First-principles data

vdW-DF2 gives trifluoroacetylacetone (enol) adsorbed on Ru(0001), with a quarter layer of O in hcp hollows (2×2) (coverage 0.99 per nm², intact) a shortest O-Ru bond length between adsorbate and surface of 2.14 Å.